r²SCAN run on CeNiRu2B2 (Cmmm) (remark: the magnetic order is undecided) finished: magnetization M = 0.07 Bohr magnetons per atom
r²SCAN+rVV10 run on Ca2Ga2Se2S3 (P-3m1) finished: magnetization M = 0.00 Bohr magnetons per atom
r²SCAN run on Mn3FeGe2 (Cm) finished: magnetization M = 0.00 Bohr magnetons per atom
HSE06 run on BaCa7Ti8O24 (I-4m2) finished: magnetization M = 0.00 Bohr magnetons per atom
r²SCAN+rVV10 run on Y2Zn3 (Immm) finished: magnetization M = 0.00 Bohr magnetons per atom
r²SCAN+U run on Bi16Ni7MoO48 (C2/m) (remark: the magnetic order is undecided) finished: magnetization M = 0.03 Bohr magnetons per atom
optB86b-vdW run on PbSnS2 (Pmc21) finished: magnetization M = 0.00 Bohr magnetons per atom
PBE0 run on AgHf14ZrO32 (P1) (remark: the magnetic order is undecided) finished: magnetization M = 0.02 Bohr magnetons per atom
r²SCAN run on Sr6P3N (R-3) finished: magnetization M = 0.00 Bohr magnetons per atom
r²SCAN+rVV10 run on In2SnBr6 (P2_1/c) finished: magnetization M = 0.00 Bohr magnetons per atom
r²SCANh run on La3BiO6 (R-3) finished: magnetization M = 0.00 Bohr magnetons per atom
r²SCAN run on Sc6Zr2O (P-3m1) finished: magnetization M = 0.00 Bohr magnetons per atom
r²SCAN run on YHf4N4 (I4/m) finished: magnetization M = 0.00 Bohr magnetons per atom
r²SCAN run on Sr7In3N2 (Cmmm) finished: magnetization M = 0.00 Bohr magnetons per atom
r²SCAN run on SrZr3N4 (I4/mmm) finished: magnetization M = 0.00 Bohr magnetons per atom
r²SCAN run on La3BiCu2O8 (P4mm) finished: magnetization M = 0.00 Bohr magnetons per atom
r²SCAN run on Ca2Pd6Sb (Fm-3m) finished: magnetization M = 0.00 Bohr magnetons per atom
r²SCAN+rVV10 run on cubic antiperovskite Ba3SnO finished: magnetization M = 0.00 Bohr magnetons per atom
r²SCAN+U run on ordered Ba0.2Sr0.8O (C2/m) finished: magnetization M = 0.00 Bohr magnetons per atom
r²SCAN run on YW15Ru48 (Fmm2) finished: magnetization M = 0.00 Bohr magnetons per atom
r²SCAN run on ordered Hf0.25Ti0.75 (P6_3/mmc) finished: magnetization M = 0.00 Bohr magnetons per atom
r²SCANh run on Zn11ZrMo12O48 (C2) finished: magnetization M = 0.03 Bohr magnetons per atom
r²SCAN run on Nb2MoRu (Fm-3m) finished: magnetization M = 0.00 Bohr magnetons per atom
HSE06 run on double perovskite Sr2MgUO6 finished: magnetization M = 0.00 Bohr magnetons per atom